Sc4RhPt2Zn in R-3m, (10-10) surface, 5.3 Å film by r2SCAN → density of states within about 0.2 eV of the Fermi level 0.767 states/eV per atom
Ti3VC3N in R3m by MS-B86bl → density of states within about 0.2 eV of the Fermi level 0.318 states/eV per atom
hafnium titanium silicide HfTiSi in P4/nmm, (101)-oriented surface, 9.9-Å-thick slab by WC → density of states within about 0.2 eV of the Fermi level 1.214 states/eV per atom
magnesium zirconium antimonide MgZrSb2 in P-3m1, (10-10)-oriented surface, 14.1-Å-thick slab by MS-B86bl → density of states within about 0.2 eV of the Fermi level 0.327 states/eV per atom
Ru2CoAl3 intermetallic in P4/mmm, (101)-oriented surface, 11.1-Å-thick slab by HISS (remark: doubtful: the cells may be in different spin or electronic states, so their differences needn't come from the stated change) → density of states within about 0.2 eV of the Fermi level 0.315 states/eV per atom
Rh2ZnGe in P4/mmm by PBEsol → density of states within about 0.2 eV of the Fermi level 0.376 states/eV per atom, mean Fermi velocity 4.518 10⁵ m/s, shear modulus (Hill average) 56.64 GPa, Young's modulus (Hill average) 155.6 GPa, elastic constant C11 276.4 GPa, elastic constant C12 181.4 GPa
CmAs in Fm-3m, (001)-oriented surface, 14.5-Å-thick slab by HISS → density of states within about 0.2 eV of the Fermi level 0.054 states/eV per atom, spin polarisation near the Fermi level 96.79 %, largest spin moment on one atom 6.840 μB
Ir3Co intermetallic in Imm2 by HSE12s → density of states within about 0.2 eV of the Fermi level 0.402 states/eV per atom, spin polarisation near the Fermi level 2.72 %, largest spin moment on one atom 2.573 μB
IrPd5 intermetallic in P-6m2, (11-20)-oriented surface, 8.2-Å-thick slab by r2SCAN → density of states within about 0.2 eV of the Fermi level 1.855 states/eV per atom
Sn2SiGe2 in C2/m by vdW-DF-cx → density of states within about 0.2 eV of the Fermi level 0.505 states/eV per atom
NiSi (nickel monosilicide), (001) thin film, t ≈ 8 Å, outermost Ni atoms replaced with Pt by MGGAC → density of states within about 0.2 eV of the Fermi level 0.351 states/eV per atom
BaMg2AgGa intermetallic in I4mm, (100)-oriented surface, 9.3-Å-thick slab by PBEsol → density of states within about 0.2 eV of the Fermi level 0.775 states/eV per atom
Pd5PtGeSi2 in Amm2, (010)-oriented surface, 5.6-Å-thick slab by v2-sregTM → density of states within about 0.2 eV of the Fermi level 0.257 states/eV per atom
ScAuSn intermetallic in P63mc, (10-10)-oriented surface, 7.8-Å-thick slab by HSEsol → density of states within about 0.2 eV of the Fermi level 0.426 states/eV per atom
Y2HfRh2 intermetallic in P4/mbm, (100)-oriented surface, 10.4-Å-thick slab by r2SCAN → density of states within about 0.2 eV of the Fermi level 0.929 states/eV per atom
TiWCu intermetallic, (100) thin film, thickness t ≈ 8 Å (ordered-cell indices) by r2SCAN → density of states within about 0.2 eV of the Fermi level 0.886 states/eV per atom
TaNb3C2N2 in P-6m2, (11-20) surface, 4.5 Å film by r2SCAN → density of states within about 0.2 eV of the Fermi level 0.666 states/eV per atom
LaNi2Ga intermetallic in P63/mmc, (10-10)-oriented surface, 3.6-Å-thick slab by HSEsol → density of states within about 0.2 eV of the Fermi level 0.602 states/eV per atom
Ag3Cu2Al2 in R3m, (11-20) surface, 7.0 Å film by PBEsol → density of states within about 0.2 eV of the Fermi level 0.270 states/eV per atom
HfZr2Ag in P4/mmm, (110) surface, 4.4 Å film by PBEsol → density of states within about 0.2 eV of the Fermi level 1.219 states/eV per atom
W2Mo2Co intermetallic in Cm, (010)-oriented surface, 4.7-Å-thick slab by r2SCAN → density of states within about 0.2 eV of the Fermi level 0.867 states/eV per atom, spin polarisation near the Fermi level -4.23 %, largest spin moment on one atom 1.823 μB
ScCoNiGe2 in I-4m2, (100) surface, 3.8 Å film by PBEsol → density of states within about 0.2 eV of the Fermi level 0.676 states/eV per atom, spin polarisation near the Fermi level 11.48 %
Au6Ag2Ge in Cmmm, (010) surface, 14.1 Å film by PBEsol → density of states within about 0.2 eV of the Fermi level 0.368 states/eV per atom
MgScAu2 intermetallic in P63/mmc by PBEsol → density of states within about 0.2 eV of the Fermi level 0.636 states/eV per atom, shear modulus (Hill average) 36.07 GPa, Young's modulus (Hill average) 97.23 GPa, elastic constant C11 162.2 GPa, elastic constant C12 74.45 GPa, elastic constant C13 71.01 GPa
vanadium cobalt silicide VCo2Si3 in R3m, (11-20)-oriented surface, 7.5-Å-thick slab by HSE06 → density of states within about 0.2 eV of the Fermi level 0.370 states/eV per atom
PdPt2Sb2 in R-3m, (11-20) surface, 8.0 Å film by r2SCAN+SOC → density of states within about 0.2 eV of the Fermi level 0.504 states/eV per atom
barium palladium germanide Ba2PdGe, (11-20) thin film, thickness t ≈ 9 Å (ordered-cell indices) by PBEsol → density of states within about 0.2 eV of the Fermi level 0.845 states/eV per atom
molybdenum tin sulfide MoSn4S10 in C2/m, nanosheet, 1L by rVV10 → density of states within about 0.2 eV of the Fermi level 0.275 states/eV per atom, spin polarisation near the Fermi level 27.48 %, largest spin moment on one atom 0.548 μB
ScPd4Ga2Al intermetallic in R-3m, (10-10)-oriented surface, 5.1-Å-thick slab by HSE06 → density of states within about 0.2 eV of the Fermi level 0.289 states/eV per atom
MnAl (manganese aluminum) in P4/mmm, (101)-oriented surface, 8.5-Å-thick slab by PBEsol → density of states within about 0.2 eV of the Fermi level 0.792 states/eV per atom, spin polarisation near the Fermi level -37.17 %, largest spin moment on one atom 2.730 μB
CaAu2In2 intermetallic in I4/mmm, (100)-oriented surface, 8.6-Å-thick slab by HSE06 → density of states within about 0.2 eV of the Fermi level 0.499 states/eV per atom
CaPd4Ga2Al intermetallic in R-3m, (10-10)-oriented surface, 5.0-Å-thick slab by HSE06 (remark: doubtful) → density of states within about 0.2 eV of the Fermi level 0.283 states/eV per atom